SmLaCrGa<sub>6</sub> (F-43m) was studied in LDA, where its density of states within about 0.2 eV of the Fermi energy equals 1.527 states/eV per atom, its spin polarization near the Fermi level equals 74.34 % and its maximum local spin moment equals 5.852 μ_B.

NbSTe (R3m) was studied in SCAN, where its density of states within about 0.2 eV of the Fermi energy equals 1.068 states/eV per atom and its average Fermi velocity equals 1.838 10⁵ m/s.

Within PBEsol, Ag3Cu3Sn2 (Pm) (+2.4% biaxial strain in the (001) plane, other dimensions held) is found to have a density of states within about 0.2 eV of the Fermi energy of 0.258 states/eV per atom, a strain energy per atom of 12.43 meV per atom and a mean in-plane normal stress in the tension-positive convention of 4.944 GPa.

ReSSe (P-3m1) was studied in LDA, where its density of states within about 0.2 eV of the Fermi energy equals 0.629 states/eV per atom.